Calculated properties

A surface Hf atom (bonded to 6 O, and to S of the adsorbate; 1.1 Å below the adsorbate-free surface's top heavy atom) beside intact adsorbed H2S on hydroxylated monoclinic HfO2(001) surface (7.6 bridging OH/nm²) (surface coverage 0.95 nm⁻²) was studied in HSE06 ΔSCF on r2SCAN+rVV10 geometries (remark: its lab check passed, but had no case like this; less sure for a transition metal in a compound), where its Hf 4f7/2 BE shift from the substrate signal equals -0.01 eV.